{"formula": "WC", "sg": "P-6m2", "case": "freestanding 0.51-nm-thick (10-10)-oriented thin film, 4-atomic-layer slab, asymmetrically terminated, topmost layer C", "xc": "RPBE on rescaled r2SCAN geometries", "remark": "not checked against measurements", "per-atom excess energy E_exc vs. bulk (0 K) [eV atom⁻¹]": 0.905, "effective surface energy γ_eff at 0 K (excess energy per nominal area) [J m-2]": 3.46}
{"formula": "gas-phase dissociative ionization e⁻ + Pt(MeCp)Me → Pt(MeCp) + CH3⁺ + 2 e⁻", "xc": "r2SCAN-D4//ωB97X-D3(BJ)", "remark": "not checked against measurements; a ground state's spin is unsure", "thermodynamic threshold (T = 0 K) [eV]": 12.79}
{"formula": "polar orthorhombic HfO2 (S.G. 29, Pca21), 1.56% O site vacancies, uncompensated", "case": "stress: 0, cell: Hf32O63, polarization switching: homogeneous, path: via tetragonal", "xc": "HSE06 on r2SCAN+rVV10 geometries", "remark": "not checked against measurements", "polarization switching barrier [meV per formula unit]": 77.2}
{"formula": "amorphous InGaZnO4 cooled from the melt at 3 K/ps", "case": "O atom (bonded to 1 Ga and 2 Zn; 1.74 Å from the defect) at interstitial H (charge +1; as a hydroxyl; nearest metals In at 2.5 Å, In at 2.7 Å, In at 2.7 Å, Zn at 2.7 Å and Ga at 2.7 Å)", "xc": "r2SCAN meta-GGA", "remark": "such values missed their lab check; a learned potential made the glass", "¹⁷O C_Q [MHz]": 3.62, "electric field gradient asymmetry parameter": 0.52}
{"formula": "gas-phase Si2H6 oxidative addition at (acac)Rh(COD) forming (acac)Rh(SiH3)2(COD)", "case": "acac: acetylacetonate, cod: 1,5-cyclooctadiene", "xc": "ωB97M-V//ωB97X-D3(BJ)", "κ_Eck at 100 °C for the highest-lying TS": 1, "κ_Eck at 200 °C for the highest-lying TS": 1, "κ_Eck at 300 °C for the highest-lying TS": 1, "κ_Eck at 400 °C for the highest-lying TS": 1}
{"formula": "TaC", "sg": "Fm-3m", "case": "nitrogen trapped by the carbon vacancy, nitrogen with 6 Ta in its first coordination shell", "xc": "r2SCAN+rVV10 on rescaled r2SCAN geometries", "remark": "not checked against measurements", "ZPE-uncorrected E_bind(N_i–vacancy) with attraction taken as positive [eV]": 5.34, "zero-point-corrected vacancy binding energy E_bind of interstitial N (ZPE from r2SCAN, positive when binding is favorable) [eV]": 5.40}
{"formula": "the reaction Ir(EtCp)(cod)* → Ir(cyclo[CCH2CH2CHCHCH2CH2CH])(EtCp)* + H* on Ir(111) precovered with 5.6 NH per nm²", "case": "1.61 nm² cell, cod: 1,5-cyclooctadiene", "xc": "rev-vdW-DF2", "remark": "the layer has a lower arrangement that the search missed; the layer rearranges into a higher form than its reference, and a lower one may exist; the search may have missed a lower arrangement of the layer", "transition-state C–H bond length for the bond being broken [Å]": 1.71, "magnitude of the TS imaginary frequency with the slab atoms held fixed [cm^-1]": 708, "Bader charge on the adsorbate in the transition state (net) [e]": -0.04, "zero-point energy correction to the forward activation energy [eV]": -0.21}
{"formula": "gas-phase dissociative ionization e⁻ + Si(allyl)(OMe)3 → Si(OMe)3 + allyl⁺ + 2 e⁻", "xc": "ωB97M-V//ωB97X-D3(BJ)", "remark": "not checked against measurements", "thermodynamic threshold (T = 0 K) [eV]": 11.54}
{"formula": "bulk ZnO", "sg": "P63mc", "case": "etch reaction ZnO(s) + 2 HCl(g) + PMe3(g) → ZnCl2(PMe3)(g) + H2O(g)", "xc": "r2SCAN+rVV10", "overall energy of reaction per atom etched [eV]": -1.04}
{"formula": "clean Cu(111)", "case": "Br atom (bonded to Zr, and to 2 Cu of the surface; one of 2 alike) of intact adsorbed ZrBr4, 1.14 nm⁻² coverage", "xc": "r2SCAN on r2SCAN+rVV10 geometries", "ground-state Bader charge of Br [e]": -0.56, "Br Bader charge (core-hole state, incl. hole charge) [e]": -0.02, "Bader electron gain ΔN of the adsorbate in response to core ionization (overestimates the transferred charge)": 0.64}
{"formula": "SnRhLu", "sg": "P-62m", "case": "geometry optimized at the r²SCAN level", "xc": "LAK + Boltzmann transport with a constant relaxation time", "remark": "the same calculation in r2SCAN missed its lab check on Hall coefficients for a constant mean free path", "295 K ordinary Hall coeff. (low field, B along a, − for electrons, + for holes) [×10⁻¹⁰ m³/C]": 1.52, "low-field ordinary Hall coefficient RH at 295 K for B ∥ c [×10⁻¹⁰ m³/C]": 9.33, "ordinary RH at 295 K (low-field limit, directional average, negative if electron-like) [×10⁻¹⁰ m³/C]": 4.12}
{"formula": "Si(111):H with one H on every top-layer Si atom, plus 3.5 adsorbed H per nm²", "case": "removal of one surface atom as SiH2(g), periodic surface cell, 1.15 nm² in area", "xc": "RPBE//r2SCAN+rVV10", "remark": "not checked against measurements; a rebuilt layer, which a real surface needn't reach; an upper bound", "energy cost of removal at the easiest site found, with any ligands abstracted from the surface [eV]": 3.41}